At the rev-vdW-DF2 level, N2O adsorbed on C6H6-precovered Mo(110) with 1.7 C6H6 per nm² (lateral cell area: 1.75 nm²) (remark: an adsorbed state may be short-lived; it may split as it lands) shows a net Bader charge of the adsorbate of -1.73 e, an adsorption-induced work function change of 0.16 eV and a highest adsorbate normal-mode frequency (harmonic approximation) of 1094 cm⁻¹. According to RPBE on rescaled r2SCAN geometries, F trapped at a vacancy of B in ZrB2 (P6/mmm) (F next to 3 Zr and 4 B, including the vacancy's formation, F taken from F2 gas, removed B referred to the pure element) (remark: not checked against measurements) has a heat of solution without zero-point correction of 3.04 eV and a ΔE_sol (with r2SCAN ZPE correction) of 3.09 eV. At the r2SCAN meta-GGA level, the point defect I_i in cubic ruthenium monosilicide (RuSi) (Pm-3m) (most stable configuration, I on the site of a displaced Si atom, 8 Ru and 7 Si neighboring I, host Si left off lattice positions) shows a partial charge on iodine from Bader analysis of 0.18 e and a V_Bader(I) of 16.2 Å3. At the r2SCAN+rVV10 level, a C atom (in C12H30N3Ti; bonded to 3 H and C; one of 6 alike) of the adsorbed product of the step O-H* + Ti(NEt2)4 → O-Ti(NEt2)3* + HNEt2 on hydroxylated anatase TiO2(001) surface (4.7 terminal OH/nm²) (adsorption density 0.78 nm⁻²) (remark: the real surface's full reconstruction is left out; the product may have lower forms) shows a carbon–hydrogen bond length of 1.09 Å, a carbon–carbon bond length of 1.52 Å and a vertical position with respect to the top non-H surface atom prior to adsorption of 2.8 Å. At the RPBE//r2SCAN+rVV10 level, the etch step (*N)2(*NH)SiF + HF(g) → (*N)(*NH)SiF2 + *NH (HF breaking the Si-N back bond (to *N)) on F/NH-terminated a-Si3N4 (4.3 F/nm², 4.3 NH/nm²) (at the Si atom initially bonded to one F (1.59 Å) and three N (1.69, 1.80, 1.84 Å), 1.80 Å bond cleaved, 1.16 nm² surface cell) (remark: not checked against measurements; a ligand bridges two atoms, which the equation doesn't show; its edge-sharing tetrahedra may be unusually reactive; one patch of a glass that a learned potential made; one site of one small amorphous model; the surface is metastable, as it has a lower form) shows a ΔE_rxn from isolated reactants to product of 0.29 eV. At the r2SCAN with HSE06 band edges level, the point defect Br_Se in cubic ordered Mg0.25Zn0.75Se (P-43m) (ordered alloy, at the chemical-potential limit that minimizes the defect formation energy, μ_Br = -1.95 eV and μ_Se = -1.7 eV referenced to the elements) (remark: not checked against measurements) shows a formation energy (charge +1, Fermi level at VBM) of -0.98 eV and a defect formation enthalpy with the Fermi energy at midgap of 0.34 eV. According to r2SCAN on HSE06 geometries, Ru on Zr's site in monoclinic ZrO2 (P21/c) (charge +2, spin 1, about C1 symmetry, nucleus: O with 1 Ru at 2.11 Å, 3 Zr at 2.22 to 2.32 Å and 2 O at 2.38 to 2.40 Å, 2.11 Å from the atom with the most spin) (remark: the ground state is unsure; in a test radical the isotropic part was over 25% off the all-electron value) has a ¹⁷O isotropic hyperfine coupling constant of 1.18 MHz and a uniaxial hyperfine constant b of the oxygen-17 nucleus (A∥ = a + 2b) of 3.99 MHz. At the r2SCAN meta-GGA level, an O atom (bonded to 2 In and 2 Zn; 3.37 Å from the defect) at interstitial H (charge +1; as a hydroxyl; nearest metals Zn at 2.3 Å, In at 2.7 Å, Zn at 2.8 Å, In at 2.9 Å and Zn at 3.0 Å) in amorphous ternary oxide containing indium and zinc in a mole ratio of 1 to 2 (remark: such values missed their lab check; a learned potential made the glass; includes a lasting rearrangement of the glass) shows an oxygen-17 quadrupolar coupling C_Q of 1.69 MHz and an electric-field-gradient (EFG) asymmetry η of 0.35. At the HSE06 on r2SCAN geometries level, a Ga atom (bonded to 5 O; 3.97 Å from the defect) at interstitial H (charge +1; as a hydroxyl; nearest metals Ga at 2.4 Å, In at 2.5 Å, In at 2.8 Å, In at 2.9 Å and In at 3.0 Å) in amorphous phase of In-Ga-Zn-O with 3:2:1 cation stoichiometry (remark: such values missed their lab check; a learned potential made the glass) shows a ⁷¹Ga quadrupolar coupling constant C_Q of 16.4 MHz. At the r2SCAN+rVV10 on r2SCAN geometries level, an isolated Ge atom dissolved in a-SiOC (9% C, no H) (defect charge 0, ensemble average over cells) (remark: not checked against measurements; the glass is a bond-switching model) shows a ΔE‡ for 10 Å migration from the lowest-energy site of 3.17 eV. At the PBEsol ΔSCF on r2SCAN+rVV10 geometries level, a C atom (in C9H15Pt; bonded to 3 H and Pt; one of 3 alike) of the adsorbed product of the step Pt(MeCp)Me3 → C9H15Pt* + H* (Pt(MeCp)Me3 dissociates at a C-H bond of the ring's methyl) on Ru(0001), with a quarter layer of O in hcp hollows (2×2) (coverage 0.99 per nm²) (remark: not checked against measurements; the product may have lower forms; a charge-transfer final state, so the main line may lie higher) shows a C 1s BE shift (adsorbate-free surface WF added, ref. C bonded to 3 H and Pt in MeCpPtMe3 gas) of -0.02 eV. According to ωB97M-V//ωB97X-D3(BJ), the gas-phase reaction Rh[MeC(NMe)2](CO)2 + CH3 → Rh(CH3NC(CH3)NCH2)(CO)2 + CH4 (Me-amd: N,N'-dimethylacetamidinate) (remark: this method missed its lab check on transition metals' reaction enthalpies) has an enthalpy of reaction at 298 K of -81.8 kJ/mol, a molar Gibbs energy change on reaction at 100 °C and a pressure of 1 bar of -76.2 kJ/mol, a molar Gibbs energy change on reaction at 200 °C and a pressure of 1 bar of -74.9 kJ/mol, a molar Gibbs energy change on reaction at 300 °C and a pressure of 1 bar of -73.5 kJ/mol and a molar Gibbs energy change on reaction at 400 °C and a pressure of 1 bar of -72.1 kJ/mol. According to RPBE on r2SCAN geometries, vacancy-assisted In migration in orthorhombic titanium disilicide (TiSi2) (Cmcm) (Si-site substitution plus Si vacancy, a < c < b cell convention) (remark: not checked against measurements) has an Eb(solute–vacancy), with Eb > 0 for attraction of 0.16 eV. According to RPBE//rev-vdW-DF2, the HfSi(210) surface step from Si2H6* + I* to SiH3SiH2* + HI* (reaction on the Si-terminated slab, bulk cell b < c < a) (remark: not checked against measurements; an adsorbate has partly split) has a reaction energy with each species adsorbed separately of 1.10 eV. At the r2SCAN ΔSCF on r2SCAN+rVV10 geometries level, a Sn atom (in C8H25N4Sn; bonded to 4 N, and to N of the surface) of reacted Sn(NMe2)4 (turned into C8H25N4Sn (with H from the slab, on Hf and N)) on aminated m-HfO2(001) with 3.8 bridging NH2/nm² and 3.8 bridging OH/nm² (adsorption density 0.95 nm⁻²) (remark: its lab check passed, but had no case like this; the surface is metastable, as it has a lower form; its calibration, in a metal, may not carry over; other products may be lower) shows a Sn 3d5/2 binding energy (referenced to the vacuum level of the adsorbate-free surface, calibrated to one measured line) of 490.65 eV. At the DD-PBE0 on HSE06 geometries level, the Al_Si–Si_C pair in 4H-silicon carbide (4H polytype, charge 0, spin 1/2, on the quasi-cubic site of C and the quasi-cubic site of Si, about C3v symmetry, nucleus: C with 3 Si at 1.85 to 1.87 Å and 1 Al at 1.93 Å, 3.14 Å from the atom with the most spin, mean of 3 alike) shows an isotropic HFCC for ¹³C of 20.8 MHz, a dipolar ¹³C hyperfine coupling constant T (A∥ = a_iso + 2T) of 6.08 MHz and an integrated spin magnetization in the atom's Voronoi volume of 0.060 electrons.